Computed values

[MACE-MPA-0 (machine-learned potential)] Pt2CuAl in No. 123 (remark: without LO-TO splitting): maximum zone-center phonon frequency (no LO-TO splitting) = 249 cm-1
[GGA-PBEsol] ordered Cd0.5Hg0.5Se in No. 115: volume per atom = 28.6 Å^3/atom